Computed values

crystal & space group & case & method & remark & result \\
\hline
Ta5W & P-3m1 & at 16 GPa & EAM (force field) & - & lowest optical phonon frequency at Γ (imaginary shown as negative) 90.53 cm-1 \\
MgZn$_2$Te$_3$ & P$\bar{3}$m1, no. 164 & - & DFT-r2SCAN & - & volume 24.5 Å3/atom \\
NaAg2AlCl6 & R3 & - & DFT-r2SCAN & without LO-TO splitting & highest optical phonon frequency at Γ 329 cm-1 \\
In2Ga2PSb3 & Cm & at 4.5 GPa & DFT (LDA) & - & volume 26.5 Å3/atom \\